DFT results

Compound; Space group; System; Functional; Remark; Result
gas-phase reaction Si(CH3)3(NHSi(CH3)3) + Si(OH)2(OSiH3)2 → Si(CH3)3(OSi(OH)(OSiH3)2) + Si(CH3)3(NH2); -; "second reactant: a molecular model of a geminal silanol; surface modeled: silica"; PBE0-D3(BJ)//ωB97X-D3(BJ); not checked against measurements; ΔH_r(T = 298 K) -57.1 kJ/mol
Br(ads) on bare Rh(111), atomic adsorption; -; 1.01 adsorbates per nm²; vdW-DF2; -; shortest bond length between an Br atom of the adsorbate and an Rh atom of the surface 2.67 angstrom
amorphous Si3N4 with 4.3 NH2 and 4.3 NH per nm²; -; "reaction N-H* + Ru(EtCp)2 → N-Ru(EtCp)* + EtCpH (Ru(EtCp)2 = bis(ethylcyclopentadienyl)ruthenium) at a full inhibitor layer of acetic acid (bound by AcOH + NH2* → C2H3O2* + NH3; 4.3 per nm²), 1.16 nm² cell, gas at 10 Pa"; transition-state theory on ωB97M-V//r2SCAN+rVV10; "not checked against measurements; its edge-sharing tetrahedra may be unusually reactive; one patch of a glass that a learned potential made; the slab has a lower form; with estimated vibrations"; "Arrhenius activation energy of the gaseous product's desorption step, 250 °C 0.67 eV; common logarithm of k_des in s⁻¹ for the volatile product at 250 °C 12.0"
α-quartz SiO2; P3221; interstitial H next to interstitial O, net spin 1 μB at charge 0 and 0 μB at charge -1, in a metastable form at charge 0; HISS; "other motions may carry the capture; one vibration describes it poorly; such barriers missed their lab check, and real ones can be far lower"; nonradiative electron capture barrier in the Marcus approximation, charge state 0 before capture 0.77 eV
bare tungsten(110); -; "reaction HfCp(NMe2)3 → C11H22HfN3* + H* (by C-H scission; HfCp(NMe2)3 = (cyclopentadienyl)tris(dimethylamido)hafnium) at a full inhibitor layer of hexanethiol (bound by HexSH → C6H13S* + ½ H2; 6.1 per nm²), 1.48 nm² supercell, gas pressure 10 Pa"; transition-state theory on optB88-vdW//r2SCAN+rVV10; "not checked against measurements; from a constrained structure, not a true saddle; other bonds change too; the final products' energy is unknown; the inhibitors move aside, over an unknown barrier; with estimated vibrations"; "log10 of the net rate per site in s⁻¹ at 150 °C, for this reaction in the absence of competing ones -147.6; log10 of the net rate per site in s⁻¹ at 250 °C, for this reaction in the absence of competing ones -120.7; log10 of the net rate per site in s⁻¹ at 350 °C, for this reaction in the absence of competing ones -102.5"
conversion of the ring species cyclo[C(CH2CH2)CH(O)CHCHCHCH]* to cyclo[C(CH2CH)CH(O)CHCHCHCH]* with release of H* onto Ru(10-11); -; -; harmonic transition-state theory on rev-vdW-DF2; this method missed its lab check on barriers; "log₁₀ of the forward rate constant k_f (s⁻¹) at 200 °C 11.2; log₁₀ of the forward rate constant k_f (s⁻¹) at 300 °C 11.6; log₁₀ of the forward rate constant k_f (s⁻¹) at 400 °C 11.8; log10 k_b (s⁻¹ per site, unit coverages) at 300 °C 7.4"
amorphous InGaZnO4 of low density (5.24 g/cm³); -; "Ga atom (neighbours O at 1.88, 1.89, 1.90 and 2.04 Å; nearest metal Zn at 3.01 Å; 1.94 Å from the defect) at an O vacancy (charge +1; the missing O was bonded to 1 In, 2 Ga and 1 Zn; nearest metals Ga at 1.8 Å, Ga at 1.9 Å, In at 2.7 Å, Zn at 2.9 Å and Zn at 3.7 Å)"; HSE06 on r2SCAN geometries; "not checked against measurements; a learned potential made the glass; this method's Ga and In couplings were 30 to 70% too small in two measured radicals; the isotropic part lacks core polarization; this form is never the stable one in HSE06"; "isotropic average Tr(A)/3 of the ⁶⁹Ga hyperfine tensor 197 MHz; principal value of A(⁶⁹Ga) with the smallest magnitude 177 MHz; intermediate-magnitude principal value of the ⁶⁹Ga hyperfine tensor 179 MHz; principal ⁶⁹Ga HFCC (largest in magnitude) 234 MHz"
gaseous BOF2⁻; -; singlet, anion of: difluorooxoboron; ωB97X-D3(BJ); -; "stockholder (Hirshfeld) charge on B 0.18 e; stockholder (Hirshfeld) charge on O -0.62 e; Hirshfeld charge q(F) per atom -0.28 e"
tin dioxide; P42/mnm; [001](110) slip, interplanar spacing 0.75 Å at the slip plane; LDA on r2SCAN geometries; not checked against measurements; unstable stacking fault energy γ_usf with relaxation only normal to the slip plane 2148 mJ/m²
Ti; P63/mmc; Al on Ti's site; r2SCAN; not checked against measurements; Al defect formation energy (reference: elemental bulk Al) -0.98 eV
rhombohedral bismuth telluride; R-3m; bismuth-site arsenic; DD-RSH-CAM; -; "As–Te nearest-neighbour bond length for charge 0 2.74 angstrom; As off-site displacement, q = 0 0.07 angstrom"
N2H4* on N/Ti-terminated TiN(100); -; -; rev-vdW-DF2; this method missed its lab check; "ΔE_ads (negative for stable adsorption) -1.09 eV; formation energy referenced to gas-phase NH3 and H2 0.81 eV"
amorphous oxide with a metal composition of In:Ga:Zn = 4:2:3; -; O atom (bonded to 3 In and 1 Ga at 2.01 to 2.36 Å), quenched structure 4, no defects; HSE06 on r2SCAN geometries; "such values missed their lab check; a learned potential made the glass"; electric quadrupole coupling constant C_Q of the O-17 nucleus 3.24 MHz
SnO2 (P42/mnm) with a substitutional lead concentration of 1.1×10²¹ cm⁻³ (4.17% of the tin positions); -; periodic dopants in charge state q = 0, undoped lattice parameters from r2SCAN; r2SCAN; not checked against measurements; "average relative lattice constant change expected on relaxing the supercell 0.205 %; fractional change in the c lattice constant if the supercell were relaxed 0.245 %; eigenstrain perpendicular to the c axis 0.185 %; solute lattice expansion coefficient (linear strain per solute number density) 1.78 Å3; theoretical lattice-strain contribution to the doping-induced band gap change -0.073 eV"
Si–O bond rupture in the SiF3-OSi(NH2)3 cluster model of silicon oxynitride on acid hydrolysis by H3O⁺ in aqueous medium; -; 3 additional explicit water molecules, 1 M etchant, associative mechanism; r2SCAN-D4/SMD//B3LYP-D4; this method missed its lab check; "free energy of activation ΔG_act (25 °C, max. rise from reactants or any prior minimum) 31.8 kJ/mol; per-bond log10 TST rate (rate in s⁻¹) for 1 M etchant at T = 25 °C 7.2"
H-terminated Si(100)-(2×1), one H per dimer atom; -; "etch step (*O)(*Si)(*SiH)SiF + HF(g) + H2O(g) → (*O)(*Si)SiF2 + *SiH2 + H2O(g) (HF breaking the Si-Si dimer bond, with H2O as the proton's relay; O inserted in one of its back bonds), 1.18 nm² supercell"; ωB97M-V//r2SCAN+rVV10 with a CCSD(T) cluster correction; not checked against measurements; "coadsorption energy of the two molecules before reaction (negative = bound) -0.81 eV; ΔE (separated reactants → separated products) -1.95 eV; E(adsorbed products) − E(separated reactants) -2.18 eV; energy of the desorbed gaseous product relative to its adsorbed state 0.23 eV"